Calculated properties

Cd2As3I [C2/c], +4.5% biaxial strain in the (001) plane; PBEsol; directionally averaged hole effective mass (harmonic mean): 0.406 mₑ; mean biaxial stress (tension positive): 3.406 GPa
rhombohedral Sc5BN6 [R32]; PBEsol; directionally averaged hole effective mass (harmonic mean): 0.663 mₑ
trigonal TiSi4C5 [P3m1]; SCAN; directionally averaged hole effective mass (harmonic mean): 0.709 mₑ
ScBiO4 [I-4]; PBEsol (remark: doubtful); directionally averaged hole effective mass (harmonic mean): 7.403 mₑ
cubic BaZrO3 [Pm-3m]; PBE (remark: doubtful); directionally averaged hole effective mass (harmonic mean): 1.218 mₑ
rhombohedral PbNb2O6 [R3], -1% biaxial strain in the (0001) plane; PBEsol; directionally averaged hole effective mass (harmonic mean): 2.030 mₑ
tetragonal YIn4N5 [I4/m], +1.5% biaxial strain in the (001) plane, other dimensions held; mBJ; directionally averaged hole effective mass (harmonic mean): 0.651 mₑ
rhombohedral In6CrO12 [R-3]; PBEsol+U; directionally averaged hole effective mass (harmonic mean): 7.060 mₑ
cubic La2CdTiO6 [Fm-3m]; PBE (remark: doubtful); directionally averaged hole effective mass (harmonic mean): 0.677 mₑ
orthorhombic Ba2CaAs2 [Cmc21]; PBEsol; directionally averaged hole effective mass (harmonic mean): 0.456 mₑ
tetragonal Ba2ZrTiO6 [P4/mmm], +2% biaxial strain in the (110) plane; r2SCAN (remark: doubtful); directionally averaged hole effective mass (harmonic mean): 1.406 mₑ
ScSn2BiO6 [Imm2], -4.5% biaxial strain in the (001) plane, other dimensions held; PBE; directionally averaged hole effective mass (harmonic mean): 0.717 mₑ; total energy per atom referenced to zero strain: 48.79 meV atom⁻¹; mean biaxial stress (tension positive): -12.18 GPa
orthorhombic PbSrZr2O6 [Amm2]; PBE (remark: doubtful); directionally averaged hole effective mass (harmonic mean): 1.570 mₑ
rhombohedral TiSiC2 [R3m], -1.6% uniaxial strain along [0001]; r²SCAN+D3(BJ)-ATM; directionally averaged hole effective mass (harmonic mean): 1.331 mₑ; total energy per atom referenced to zero strain: 3.274 meV atom⁻¹; uniaxial stress (+ tensile, − compressive): -5.619 GPa
corundum-type In2O3 [R-3c]; BLYP (remark: doubtful); directionally averaged hole effective mass (harmonic mean): 1.712 mₑ
rhombohedral Al4GaN5 [R3m], +0.8% biaxial strain in the (0001) plane; PBEsol; directionally averaged hole effective mass (harmonic mean): 0.687 mₑ; total energy per atom referenced to zero strain: 1.937 meV atom⁻¹; mean biaxial stress (tension positive): 3.747 GPa